At the HSE06 level, a native O interstitial in orthorhombic hafnium oxide (HfO$_2$) (space group Pca2$_1$) (charge +1, spin 1/2, about C1 symmetry, nucleus: O with 3 Hf at 2.06 to 2.15 Å, 2.55 Å from the atom with the most spin) (remark: this charge is never the stable one; the electron may be partly the host's own) shows a ¹⁷O A-tensor eigenvalue of smallest magnitude of -2.11 MHz, a ¹⁷O principal hyperfine coupling constant (middle by magnitude) of -2.28 MHz, an oxygen-17 hyperfine interaction tensor eigenvalue farthest from zero of -21.0 MHz and a core contribution to the ¹⁷O Fermi contact term of 5.08 MHz.